Computed values

Task: estimate the MACE-MPA-0+D3(BJ) (machine-learned potential) result for Cu$_2$InScO$_4$ [P$\bar{3}$1m].
Answer: E$_f$ -1.87 eV per atom

Task: estimate the MACE-MPA-0 (machine-learned potential) result for SnZn$_5$S$_3$Se$_3$ [P3m1].
Answer: E$_f$ -0.65 eV per atom

Task: estimate the PBE result for YScAlN$_3$ [P3m1].
Answer: E$_f$ -1.46 eV per atom

Task: estimate the PET-OMAD-S (machine-learned potential) result for Ti$_3$V$_3$GaGe [R3].
Answer: E$_f$ -0.32 eV per atom